HSE06 (partly with r²SCAN force constants) + T-matrix and Boltzmann transport gives a Cr substitutional on In in bixbyite In₂O₃ (In site symmetry C2, defect charge 0, 3 unpaired e⁻, N_def = 1e20 cm^-3) (remark: the same calculation in r2SCAN missed its lab check; leaves out scattering by the defect's spin or reorientation) a lattice thermal conductivity at 300 K with defect scattering from the mass difference only of 12.5 W/mK and a LTC at 300 K with the defect modelled solely by changes in interatomic force constants of 12.5 W/mK.
r²SCAN + T-matrix and Boltzmann transport gives a Fe substitutional on Sn in rutile SnO₂ (charge state -1, 5 unpaired electrons, free-carrier scattering neglected, directionally averaged) (remark: this method missed its lab check on dopants that give free carriers; the defect's scattering is probably a little low; leaves out scattering by the defect's spin or reorientation) a lattice thermal conductivity κ_L (300 K, 1e17 defects/cm³) of 47.1 W/mK, a lattice thermal conductivity κ_L (300 K, 1e18 defects/cm³) of 47.1 W/mK, a lattice thermal conductivity (LTC) with 1 × 10^19 defects/cm^3 at T = 300 K of 46.7 W/mK, a lattice contribution to the thermal conductivity at 300 K with 1 × 10²⁰ defects per cm³ of 43.3 W/mK and a 300 K lattice thermal conductivity at a defect density of 1E21 cm-3 of 28.6 W/mK.
r²SCAN + T-matrix and Boltzmann transport predicts that Bi on Ga's site in beta-Ga2O3 (space group C2/m) (octahedral Ga site, neutral, averaged over directions) (remark: this method missed its lab check) has a lattice thermal conductivity κ_L (300 K, 1e17 defects/cm³) of 18.7 W/mK, a lattice thermal conductivity κ_L (300 K, 1e18 defects/cm³) of 18.5 W/mK, a lattice thermal conductivity (LTC) with 1 × 10^19 defects/cm^3 at T = 300 K of 17.1 W/mK, a lattice contribution to the thermal conductivity at 300 K with 1 × 10²⁰ defects per cm³ of 12.0 W/mK and a 300 K lattice thermal conductivity at a defect density of 1E21 cm-3 of 5.44 W/mK.
PBEsol (partly with r²SCAN force constants) + T-matrix and Boltzmann transport predicts that a Fe substitutional on Si in β-SiC (defect charge +2, spin moment 2 μ_B, phonon-electron scattering not included) (remark: the same calculation in r2SCAN missed its lab check on dopants that give free carriers; the defect's scattering is probably a little low; leaves out scattering by the defect's spin or reorientation; may not be converged in the phonon mesh; from a small supercell, whose images affect the defect strongly) has a lattice thermal conductivity κ_L (300 K, 1e17 defects/cm³) of 482 W/mK, a lattice thermal conductivity κ_L (300 K, 1e18 defects/cm³) of 473 W/mK, a lattice thermal conductivity (LTC) with 1 × 10^19 defects/cm^3 at T = 300 K of 412 W/mK, a lattice contribution to the thermal conductivity at 300 K with 1 × 10²⁰ defects per cm³ of 244 W/mK and a 300 K lattice thermal conductivity at a defect density of 1E21 cm-3 of 108 W/mK.